{"formula": "CuBe₂GaSe₄", "sg": "I4̄", "case": "(101) surface plane", "xc": "r2SCAN+rVV10", "surface energy σ [J m-2]": 0.9}
{"formula": "ThNiGe₃", "sg": "P2/m", "case": "(112̄) surface plane, spin polarisation off", "xc": "r²SCAN", "surface energy σ [J m-2]": 0.9}
{"formula": "Pb₂P₂Se₆", "sg": "P2₁/c", "case": "(102̄) surface plane", "xc": "r2SCAN+rVV10", "surface energy σ [J m-2]": 0.3}
{"formula": "Ba₃Sn₅", "sg": "Cmcm", "case": "(110) surface plane", "xc": "r²SCAN", "surface energy σ [J m-2]": 0.5}